DFT results

CdZn5S6 (cadmium zinc sulfide) in No. 156 by r2SCAN meta-GGA → lattice constant a 3.854 Å, lattice constant c 19.08 Å, density 4.273 g/cm³, mean distance to the nearest neighbour 2.344 Å, shortest distance from S to its first shell of neighbours 2.321 Å, longest distance from S to its first shell of neighbours 2.529 Å
SnO2 (tin oxide) in No. 180 by GGA-PBEsol → lattice constant a 5.978 Å, lattice constant c 6.577 Å, density 3.688 g/cm³, mean distance to the nearest neighbour 1.933 Å, shortest distance from Sn to another atom 1.933 Å; vs measured: SnO2 (phase not stated): density 6950 kg/m³ (tetragonal)